Simulation summary

TiO2 (P3221) / PBE0 / calculated energy gap 5.77 eV [experiment: TiO2 (anatase, I41/amd): band gap = 3.2 eV (bulk value)]
PtCu4 (R-3m) / PET-OMat-S (machine-learned potential) / E_f -0.05 eV/atom
ordered Si0.5Ge2.5N4 (No. 9), -2.4% biaxial strain in the (001) plane / PBEsol / elastic strain energy 15.99 meV per atom / average in-plane stress (tensile positive) -8.907 GPa
ordered W0.5Mo0.5 (No. 65), -1% biaxial strain in the (100) plane / EAM (force field) / elastic strain energy 5.317 meV per atom / average in-plane stress (tensile positive) -5.427 GPa